DFT results

| compound | space group | system | method | remark | energy relative to the I-4m2 order [meV/atom] |
|---|---|---|---|---|---|
| LaMnRuP2 | C2 | - | vdW-DF-C09 | doubtful: it includes the strain energy of another functional's geometry | -22.86 |
| monoclinic RbNaCdTe2 | P2/m | - | BLYP | doubtful: it includes the strain energy of another functional's geometry | -1.569 |
| orthorhombic InGa2Al2P5 | C222 | - | HSE06 | - | -4.170 |
| monoclinic CsLiCdSe2 | P2/c | - | HSE06 | - | 11.25 |
| CaAgZnSi2 | C2 | - | HSE06 | doubtful: it includes the strain energy of another functional's geometry | -0.417 |
| MgZn2S3 | C222 | - | SevenNet-0+D3(BJ) (machine-learned potential) | - | 1.776 |
| BaFeCoP2 | F222 | - | BEEF-vdW | doubtful: it includes the strain energy of another functional's geometry | 0.075 |
| monoclinic LaFeIrSi2 | C2 | - | optB88-vdW | doubtful: it includes the strain energy of another functional's geometry | -1.952 |
| orthorhombic CeIrCoSi2 | F222 | - | N12 | doubtful: it includes the strain energy of another functional's geometry | -1.941 |
| tetragonal SrMgZnSi2 | I-4 | - | SCAN+rVV10 | doubtful: it includes the strain energy of another functional's geometry | 4.877 |
| MgCd2Zn2O5 | C222 | - | TPSS | doubtful: it includes the strain energy of another functional's geometry | -2.776 |
| tetragonal CsRbAg2Br6 | P4/mmm | P4/mmm site ordering, fraction of unlike pairs = 33% | TM | doubtful: it includes the strain energy of another functional's geometry | -1.095 |